{"compound": "SnPbGeSi", "space_group": "Pmm2", "system": "(001) in-plane biaxial strain of +1.5%", "method": "PET-OMAD-S (machine-learned potential)", "strain energy [meV/atom]": 2.400, "avg. in-plane stress (+ = tension) [GPa]": 0.859}
{"compound": "TaS2", "system": "2D sheet", "method": "GGA-PBEsol", "lowest optical phonon frequency at Γ (imaginary shown as negative) [cm-1]": 224.9}
{"compound": "InGaSeTe", "space_group": "Fmmm", "system": "(001) in-plane biaxial strain of +2.25%", "method": "r²SCAN", "longest Ga bond length in the first coordination shell [Å]": 2.665, "lattice strain Δd/d0 of the (001) planes [%]": -1.562}
{"compound": "MoSSe", "space_group": "P-6m2", "system": "-0.75% biaxial strain in the (0001) plane", "method": "LDA", "volume per atom [Å³ per atom]": 18.0}
{"compound": "ordered TiSi0.5Ge0.5", "space_group": "C2/m", "method": "r²SCAN", "remark": "without LO-TO splitting", "highest phonon wavenumber at q = 0 (without LO–TO splitting) [cm-1]": 372}
{"compound": "WMoSe2Te2", "space_group": "Pm", "method": "PBE+D3(BJ)", "volume per atom [Å³ per atom]": 22.2}
{"compound": "zinc blende AlP", "space_group": "F-43m", "method": "GGA-PBE", "volume per atom [Å³ per atom]": 21.1}
{"compound": "H2FeO2", "system": "2D sheet, isotropic in-plane strain of -1%", "method": "r²SCAN", "VBM depth below vacuum [eV]": 1.18}
{"compound": "WCoNiSi6", "space_group": "P3m1", "method": "MACE-MPA-0 (machine-learned potential)", "volume per atom [Å³ per atom]": 13.9}
{"compound": "YReIr2Si2", "space_group": "Cmmm", "method": "optB88-vdW", "remark": "doubtful", "density of states within about 0.2 eV of the Fermi energy [states/eV per atom]": 0.767}
{"compound": "RhCo3", "space_group": "Cmmm", "method": "GGA-PBE", "magnetic moment per atom [μB/atom]": 1.43}
{"compound": "Mn2HgTe3", "space_group": "I-4m2", "method": "PET-OMat-S (machine-learned potential)", "remark": "not the ground state", "bulk modulus B0 [GPa]": 32}
{"compound": "CuB2I8", "space_group": "P-3m1", "method": "PBE+D3(BJ)", "volume per atom [Å³ per atom]": 34.1}
{"compound": "Ni4S5F3", "space_group": "Imm2", "method": "GGA-PBE", "density of states within about 0.4 eV of the Fermi energy [states/eV per atom]": 0.431, "degree of spin polarisation around EF [%]": -44.60, "largest local magnetic moment (spin contribution) [μ_B]": 1.194}
{"compound": "LaLu5Al2O12", "space_group": "Cm", "method": "r²SCAN", "computed lowest direct bandgap [eV]": 4.728}
{"compound": "CaCdS2O8", "space_group": "Amm2", "method": "PBE0@PBE", "computed energy band gap [eV]": 6.33}
{"compound": "CoPdSi2", "space_group": "P2_1", "system": "(001) in-plane biaxial strain of -4.5%", "method": "PBE+rVV10L", "density of states within about 0.2 eV of the Fermi energy [states/eV per atom]": 0.396}
{"compound": "rhombohedral LaAlO3", "space_group": "R-3c", "system": "+3% uniaxial strain along [0001], other dimensions held", "method": "GGA-PBEsol", "remark": "without LO-TO splitting", "highest phonon wavenumber at q = 0 (without LO–TO splitting) [cm-1]": 724}
{"compound": "ordered Ta0.5Nb0.5P", "space_group": "Cm", "system": "pressure: 12 GPa", "method": "GGA-PBE", "volume per atom [Å³ per atom]": 15.1}
{"compound": "In3Ga3WO12", "space_group": "R3", "method": "GGA-PBEsol", "computed lowest direct bandgap [eV]": 2.383}
{"compound": "LaCoAl2", "space_group": "Cmmm", "system": "(001) in-plane biaxial strain of +1%", "method": "GGA-PBEsol", "density of states within about 0.2 eV of the Fermi energy [states/eV per atom]": 0.990, "strain energy [meV/atom]": 1.705, "avg. in-plane stress (+ = tension) [GPa]": 1.073}
{"compound": "CdHg6Se3Te4", "space_group": "R3m", "method": "Stillinger-Weber (force field)", "bulk modulus B0 [GPa]": 46}
{"compound": "Ti3VC2N2", "space_group": "R3m", "system": "-3% biaxial strain in the (0001) plane", "method": "GGA-PBEsol", "volume per atom [Å³ per atom]": 9.0}
{"compound": "FeMoPBi", "space_group": "P3m1", "method": "GGA-PBEsol", "magnetic moment per atom [μB/atom]": 0.34}